DFT results

V [Im-3m], interstitial Cl, most stable site, Cl next to 6 V / DFT (r2SCAN) (remark: run without spin, though r2SCAN would give the crystal moments) / Bader charge on Cl -1.33 e / volume of the Cl atom's Bader basin 14.5 Å³
TiSi2 [Cmcm], Cl migration by the interstitial mechanism, on the way Cl takes a site of Si and pushes that atom out, at the highest saddle for diffusion within the (010) plane, Cl next to 4 Si and 1 Ti, host Si displaced off the lattice sites / DFT (r2SCAN) / Bader charge on Cl -1.15 e / volume of the Cl atom's Bader basin 16.0 Å³
clean monoclinic ZrO₂(1̄11) slab, Cl atom (in Cl5W; bonded to W; Cl-W 2.31 Å) of reacted WCl6 (split into Cl5W (on O and Zr) and Cl (on Zr)), coverage = 0.75/nm2 / r2SCAN on r2SCAN+rVV10 geometries (remark: other products may be lower) / ground-state partial charge on Cl from Bader analysis -0.46 e
hydroxylated (0001) surface of α-Al₂O₃ with a bridging OH density of 15.3 nm⁻², Cl atom (in ClTi; bonded to Ti) of the adsorbed product of the step O-H* + (O)2TiCl2* → (O)3TiCl* + HCl (earlier: TiCl4 binds at O-H and loses Cl as HCl, then the grafted group loses Cl as HCl to another O-H), coverage = 0.73/nm2 / r2SCAN on r2SCAN+rVV10 geometries (remark: the product may have lower forms) / ground-state partial charge on Cl from Bader analysis -0.68 e / net Bader charge of the core-ionized chlorine atom, core-hole charge included 0.08 e / number of electrons gained by the adsorbate on core-hole formation from Bader analysis, which overestimates the charge transfer 0.31